Simulation summary

| Crystal | Space group | System | Method | Calculated band gap [eV] |
|---|---|---|---|---|
| Sr2NF (strontium nitride fluoride) | Fd-3m | (001) slab, 5.3 Å film | HSE | 1.36 |